DFT results

r2SCAN ΔSCF on HSE06 geometries run on HfO2 on GaAs(001) with Ga termination, mean line of the regular As atoms inside the GaAs in a stack (remark: one small model of the interface) finished: difference of the As 3d binding energy from that of gaseous AsH3 (the solid's counted from the valence band maximum of GaAs, and the gas's from the vacuum level) = -8.22 eV
r2SCAN ΔSCF on HSE06 geometries run on cation-terminated In0.5Ga0.5As(001) capped with Al2O3, mean line of the regular As atoms inside the In0.5Ga0.5As in a stack (remark: one small model of the interface; the alloy is an ordered stand-in) finished: difference of the As 3d binding energy from that of gaseous AsH3 (the solid's counted from the valence band maximum of In0.5Ga0.5As, and the gas's from the vacuum level) = -8.34 eV